Simulation summary

According to DFT-PBEsol, ZrGeO4 (Cmmm) (-1.5% biaxial strain in the (001) plane) has a minimum optical phonon frequency ω_min at the Γ point (imaginary modes negative) of 100.8 cm^-1, a relative permittivity ε_r (electronic contribution, averaged over directions) of 4.937 and a polarization-averaged long-wavelength refractive index of 2.222.
According to SG4, cubic MgPtAgIn (F-43m, No. 216) (remark: without LO-TO splitting) has a highest-frequency Γ mode without LO–TO splitting of 243 cm^-1.
According to DD-RSH-CAM+SOC, Pb2Zn2SeSTe2 (Pm) has a calculated band gap of 1.4 eV.
At the HSEsol level, ZrCoSi2 (R-3m) (remark: without LO-TO splitting) shows a highest-frequency Γ mode without LO–TO splitting of 421 cm^-1.
According to G0W0+BSE, trigonal KScSe2 (P-3m1, No. 164) has a RI at 589 nm (incl. excitons) of 2.498.
According to DFT (r2SCAN), monoclinic ordered Hf0.75Zr0.25Se2 (C2/m, No. 12) has an average distance from the Se site to its 3 nearest neighbors of 2.666 Å.
According to HSEsol, rhombohedral Y2TeH4 (R-3m, No. 166) has a stiffness matrix element C13 of 30.51 GPa, a stiffness matrix element C33 of 181.8 GPa, a stiffness matrix element C44 of 49.82 GPa, a Poisson's ratio (Hill) of 0.203, a polycrystalline longitudinal sound velocity of 5.472 km/s and a polycrystalline shear wave velocity of 3.340 km/s.
According to hybrid DFT (HSE06), TaCo2As2 (P-3m1) has a volume per atom of 14 Å³ per atom.
According to SG4, trigonal In2GaAsSb2 (P3m1, No. 156) (+1.5% equibiaxial strain in (0001)) has a volume per atom of 31 Å³ per atom.
According to DFT-PBEsol, tilasite (CaMgAsO4F) (under an applied pressure of 8 GPa) (remark: without LO-TO splitting) has a highest-frequency Γ mode without LO–TO splitting of 876 cm^-1.
At the PET-MAD-S 1.6 (machine-learned potential) level, HgPbF6 (R-3) shows a volume per atom of 16 Å³ per atom.
According to DFT (LDA), ZrTeHI (R3m) (remark: without LO-TO splitting) has a highest-frequency Γ mode without LO–TO splitting of 994 cm^-1.